Simulation summary

| formula | symmetry | case | functional | result | lab value |
|---|---|---|---|---|---|
| tantalum molybdenum sulfide TaMoS4 | P1 | V_S⁰ defect (site 4 of 4), 36 atoms/cell | PBEsol+DMFT | maximum dynamically screened moment of a d shell in the paramagnetic state 0.153 μ_B; largest equal-time local magnetic moment of any d shell 1.763 μ_B | - |
| GeBi2Te4 | Cm | - | rev-vdW-DF2 | length of lattice vector a 7.486 Å; b lattice parameter 4.319 Å; length of lattice vector c 14.60 Å; density 7.147 g/cc; average distance from each atom to its closest neighbor 3.034 Å; average distance d_avg from Bi to the 6 nearest atoms 3.163 Å | GeBi2Te4 (hexagonal, R-3m): density 7.54 g/cm³ (experimental density) |